First-principles data

amorphous P0.5Zr0.5O1.37N0.59/4H-SiC was studied in dielectric-dependent PBE0 (remark: a learned potential made the glass), where its calculated forbidden gap width of the dielectric equals 5.40 eV.
Within r2SCAN+rVV10, epsilon-Hf3N2 is found to have an average volume per atom of 13.8 Å^3/atom.
Within r2SCAN+rVV10 with HSE06 band edges, Pnma SrSnO3(010) on F-43m ZnSe(100), fit 2 is found to have a valence band offset ΔEv (positive if lower in ZnSe) of -0.996 eV and a conduction band offset ΔEc (positive if lower in ZnSe) of 0.236 eV.
Within r2SCAN+rVV10 with HSE06 band edges, Ni3N(11-21) [P6_322] deposited on In4Sn3O12(100) [P-1], lattice match 2 (remark: this method failed a lab check: a barrier's change between two metals on one substrate) is found to have a Schottky barrier Φn of -0.256 eV and a Schottky barrier Φp of 3.04 eV.
the Zr3GeO8(101) [I-42m]/Ag2SiS3(001) [P2_1/c] interface was studied in r2SCAN+rVV10 with HSE06 band edges, where its valence band offset ΔEv (positive if lower in Ag2SiS3) equals -1.37 eV and its conduction band offset ΔEc (positive if lower in Ag2SiS3) equals 1.84 eV.
Ti(0001) [P6_3/mmc] deposited on C(100) [Fd-3m], lattice match 3 was studied in r2SCAN+rVV10 with HSE06 band edges (remark: this method failed a lab check: a barrier's change between two metals on one substrate), where its Schottky barrier Φn equals 3.71 eV and its Schottky barrier Φp equals 1.59 eV.
P63mc ZnO(10-10) on C2/m HgCdO2(100) was studied in r2SCAN+rVV10 with HSE06 band edges, where its valence band offset ΔEv (positive if lower in HgCdO2) equals -0.339 eV and its conduction band offset ΔEc (positive if lower in HgCdO2) equals 0.332 eV.
Within r2SCAN+rVV10, CdBaPF (space group P4/nmm) is found to have an elastic shear modulus of 31 GPa and an elastic modulus (E) of 79 GPa.
Cu(111) on Ti-ended Ti3SiC2(0001) (312 MAX structure) was studied in r2SCAN+rVV10, where its work of separation W_sep equals 4.19 J/m², its effective work of adhesion min(W_sep, 2γ_metal) equals 3.71 J/m², its contact angle (CA) equals 0 degrees and its metal–substrate distance equals 2.30 Å.
Within r2SCAN+rVV10, Fm-3m TaC(100) on Fm-3m NaBr(100) is found to have a minimum atom–atom distance between film and substrate of 3.03 Å and a potential step due to the interface dipole of 0.383 eV.
Within DFT-r2SCAN, NiCoSi4 (space group R-3m) is found to have an elastic shear modulus of 88 GPa and an elastic modulus (E) of 228 GPa.
Within DFT-r2SCAN, indium tellurate (In2TeO6) (space group P321) is found to have a bulk elastic modulus of 165 GPa.